When a neutral sulfur antisite on the tin site (site 1 of 2) in PbSnSSe (Cm) (pure-element reservoirs, 36-atom supercell) is calculated with SOGGA11 (remark: doubtful: it includes the strain energy of another functional's geometry), the defect formation energy is 1.88 eV.

When a neutral missing yttrium atom (site 3 of 4) in ordered Y$_3$Sc$_{0.5}$In$_{0.5}$N$_4$ (P2/m) (pure-element reservoirs, 32-atom supercell) is calculated with r²SCAN, the defect formation energy is 9.63 eV.

We ran DD-RSH-CAM on magnesium at the calcium position in CaF$_2$ (Fm-3m) (1-in-16 replacement) and found that its theoretical max. energy gap near E$_F$ is 13.43 eV and its theoretical energy gap between occupied and unoccupied states is 13.43 eV. When undoped CaF2 (Fm-3m) is measured, the band gap is 12.2 eV.

When the (100) surface of MoRu$_2$Ni (Imm2) (4.1 Å thick layer) is calculated with r2SCAN+rVV10 (remark: doubtful: it includes the strain energy of another functional's geometry), the surface energy is 3.14 J/m².

We ran r²SCAN on CaBSi (P-6m2) and found that its unit-cell edge length a is 3.550 Å, its lattice parameter c is 4.362 Å, its density ρ is 2.754 g/cc, its nearest-neighbor distance averaged over all atoms is 2.364 Å and its closest atom–atom distance is 2.050 Å.

When a neutral silicon antisite on the germanium site in SrRhGe$_2$Si (I4mm) (25 atoms/cell) is calculated with r²SCAN, the mean density of states in a window of roughly ±0.4 eV centred on E$_F$ is 0.359 states/eV per atom.

We ran PBEsol on Cu$_3$Au$_2$Sn (C2) and found that its ΔE$_f$ is -0.03 eV atom⁻¹.

When Y$_4$AuAsSe$_2$ (P2/m) is calculated with r²SCAN, the mean density of states in a window of roughly ±0.4 eV centred on E$_F$ is 0.532 states/eV per atom.

When the (101) surface of Sr$_2$YCu$_3$O$_6$ (P4/mmm) (7.1 Å thick layer) is calculated with PBEsol, the mean density of states in a window of roughly ±0.2 eV centred on E$_F$ is 0.394 states/eV per atom.

We ran r²SCAN on lithium at the niobium position in C15 NbCo$_2$ (Fd-3m) (1-in-8 replacement) (remark: doubtful) and found that its total magnetic moment per cell is 26.4 μ_B and its highest spin magnetic moment among all atomic sites is 1.835 μ_B.

When Ta$_5$WAs$_6$ (Amm2) is calculated with PBEsol, the mean density of states in a window of roughly ±0.4 eV centred on E$_F$ is 0.481 states/eV per atom and the excess enthalpy over a mechanical mixture of Cmcm WAs and Cmcm TaAs is -9.342 meV atom⁻¹.

When a (10-10) slab of Nb$_2$Co$_3$Sn (around 9 Å in thickness, indices relative to the ordered structure's axes, outermost Co exchanged for Pt) is calculated with HSE03+SOC, the theoretical band gap is 0.00 eV.

We ran PBEsol on the (100) surface of ZrAl$_2$Si (I4/mmm) (9.6 Å thick layer) and found that its mean density of states in a window of roughly ±0.2 eV centred on E$_F$ is 0.399 states/eV per atom.

We ran HSE06 on a (101) film of TaCu5 (about 10 Å thick ({301} on the underlying tetragonal axes), with Pt for the outermost Cu) and found that its theoretical band gap is 0.00 eV.

When TiNbSe (P4/nmm) is calculated with rVV10, the mean density of states in a window of roughly ±0.4 eV centred on E$_F$ is 0.681 states/eV per atom.

When a neutral missing francium atom in Fr$_2$PdBr$_6$ (Fm-3m) (36 atoms/cell) is calculated with HSE06, the theoretical max. energy gap near E$_F$ is 1.638 eV, the theoretical energy gap between occupied and unoccupied states is 0.000 eV and the highest spin magnetic moment among all atomic sites is 0.043 μ_B.

When zirconium at the vanadium position in Cu3Au-type VIr$_3$ (dopant: Zr, 12.5%) is calculated with r²SCAN, the mean density of states in a window of roughly ±0.4 eV centred on E$_F$ is 0.547 states/eV per atom.

We ran r²SCAN on the (100) surface of SrO2 (Immm) (18.9 Å film) and found that its electron affinity is 1.24 eV.

We ran r2SCAN+D4 on the (010) surface of BeHg$_4$Te$_5$ (Cm) (8.9 Å thick layer) and found that its VBM depth below vacuum is 5.18 eV.

We ran r²SCAN on O substituting for N (next to 4 In) in In4GaAlN6 (R3) (1 in 12) and found that its substitution energy E$_{sub}$ is -2.11 eV.

We ran PBEsol on the (100) surface of K2NiF4-type Sr$_2$TiO$_4$ (5.8 Å thick layer) and found that its electron affinity is 1.91 eV.

When the (0001) surface of V$_4$Mo (R-3m) (8.7 Å thick layer) is calculated with vdW-DF2 (remark: doubtful: it includes the strain energy of another functional's geometry), the surface energy is 2.78 J/m².

We ran PET-OMat-S (machine-learned potential) on a neutral missing phosphorus atom (4-fold site) in BaCu$_2$P$_2$ (P4/nmm) (pure-element reservoirs, 30-atom supercell) and found that its defect formation energy is 0.34 eV.

When PdAu$_9$Ag$_2$ (P4/mmm) is calculated with r2SCAN+SOC, the mean density of states in a window of roughly ±0.4 eV centred on E$_F$ is 0.296 states/eV per atom.